Calculated properties

TiAlN2 [Pmmn] was studied in MACE-MPA-0 (machine-learned potential), where its energy relative to the P3m1 order equals -63.86 meV/atom. Within WC, trigonal V3MnGa2C2 [No. 164] (P-3m1 ordering, 17% unlike pairs) (remark: doubtful: it includes the strain energy of another functional's geometry) is found to have an energy relative to the P3m1 order of 0.131 meV/atom. ScHf3C2Te2 [P-6m2] was studied in rMS-RPBEl (remark: doubtful: it includes the strain energy of another functional's geometry), where its energy relative to the P3m1 order equals -0.598 meV/atom. hexagonal Au2SnBi [No. 187] (P-6m2 ordering, 50% unlike pairs) was studied in r2SCAN+D3(BJ) (remark: doubtful: it includes the strain energy of another functional's geometry), where its energy relative to the P3m1 order equals 0.507 meV/atom. Within r2SCAN-L, trigonal IrCoCu2Al6 [No. 164] (P-3m1 ordering, 0% unlike pairs) (remark: doubtful: it includes the strain energy of another functional's geometry) is found to have an energy relative to the P3m1 order of -1.045 meV/atom. orthorhombic ordered MgSe0.5Te0.5 [No. 31] (Pm ordering, 50% unlike pairs) was studied in MACE-MPA-0 (machine-learned potential) (remark: doubtful: a label or description may not fit the structure that was computed), where its energy relative to the P3m1 order equals -7.999 meV/atom. Ta3MoN2 [P-3m1] (P-3m1 order with 12% unlike pairs) was studied in GAM (remark: doubtful: it includes the strain energy of another functional's geometry), where its energy relative to the P3m1 order equals 1.141 meV/atom. monoclinic ordered GaSb0.5As0.5 [No. 8] (Cm ordering, 54% unlike pairs) was studied in DFT-r2SCAN, where its energy relative to the P3m1 order equals -6.026 meV/atom. Within vdW-DF-cx, hexagonal ordered Hf1.5Ti0.5BiAs [No. 187] (remark: doubtful: it includes the strain energy of another functional's geometry) is found to have an energy relative to the P3m1 order of 1.738 meV/atom. Within DFT-r2SCAN, hexagonal Ti3TaAl2N2 [No. 187] (remark: doubtful) is found to have an energy relative to the P3m1 order of 6.073 meV/atom. trigonal Mg4BC [No. 164] (P-3m1 ordering, 100% unlike pairs) was studied in HSE12s (remark: doubtful: it includes the strain energy of another functional's geometry), where its energy relative to the P3m1 order equals -0.183 meV/atom. Within GFN1-xTB (tight binding), trigonal WSSe [No. 164] is found to have an energy relative to the P3m1 order of 17.53 meV/atom. Within BLYP, trigonal HfNbMo2N4 [No. 164] (P-3m1 ordering, 33% unlike pairs) (remark: doubtful: it includes the strain energy of another functional's geometry) is found to have an energy relative to the P3m1 order of -0.271 meV/atom. In4Sn4BiSb3 [Pm] was studied in PET-MAD-S 1.6 (machine-learned potential), where its energy relative to the P3m1 order equals -0.481 meV/atom. Within SevenNet-0 (machine-learned potential), trigonal ZrTiVN3 [No. 164] (P-3m1 ordering, 0% unlike pairs) is found to have an energy relative to the P3m1 order of -17.76 meV/atom. Hf3NbC2Si2 [P-3m1] (P-3m1 order with 0% unlike pairs) was studied in WC (remark: doubtful: it includes the strain energy of another functional's geometry), where its energy relative to the P3m1 order equals -4.533 meV/atom.